First-principles data

formula	system	theory	result
one Xe atom on free-standing monolayer h-BN with a 13-atom hole (the three rings about one B) whose 9 rim atoms each carry one H	at the transition state for passing through	r2SCAN+rVV10	distortion energy of the sheet 0.01 eV; magnetic moment from the integrated net spin density 0.00 Bohr magnetons
one Sc atom on free-standing monolayer 1H-WS2 with a vacancy of one W and three of its S neighbours (cut from the upper face)	at the transition state for passing through	r2SCAN+rVV10	E_def of the sheet 1.91 eV
one Cs atom on free-standing monolayer 1H-WSe2 with two neighbouring empty Se columns	at the transition state for passing through	r2SCAN+rVV10	E_def of the sheet 1.43 eV
single He atom on a freestanding 1H-MoSe2 monolayer with one Se vacancy in the top surface	at the top of the permeation barrier	r2SCAN+rVV10	distortion energy of the sheet 1.03 eV; magnetic moment from the integrated net spin density 0.00 Bohr magnetons; magnitude of the largest atomic moment opposing the main one, in its PAW sphere 0.45 Bohr magnetons; largest site-projected magnetic moment, absolute value within its PAW sphere 0.66 Bohr magnetons
single Re atom on freestanding 1H-NbS2 monolayer with one S vacancy in the top S layer	at the transition state for crossing the sheet	rev-vdW-DF2	E_def of the sheet 3.52 eV